formula, space group, theory, result
La3BC2F2, Pnma, r2SCAN meta-GGA, electronic density of states at the Fermi level N(EF) 0.20 per eV per atom
PdPt14Al, Amm2, r2SCAN meta-GGA, average Bader volume of Pd 14.5 Å^3; average Bader volume of Pt 15.9 Å^3; average Bader volume of Al 5.3 Å^3
Nb2PtBe2, P4/mbm, r2SCAN meta-GGA, "plasma frequency 2.92 eV; rms Fermi velocity ⟨v_F²⟩^(1/2) 3.09 ×10⁵ m/s; interconnect figure of merit ρλ 21.0 ×10⁻¹⁶ Ω m²; ωp,min 2.56 eV; largest principal plasma frequency 3.54 eV; ρλ product along the best axis 15.2 ×10⁻¹⁶ Ω m²"
TlAuS, Pmma, r2SCAN+rVV10, distance to the convex hull 22 meV per atom; crystal binding energy relative to isolated atoms 3.37 eV per atom; mass density 9.29 g/cm^3; energy of formation including the spin-orbit interaction -0.239 eV per atom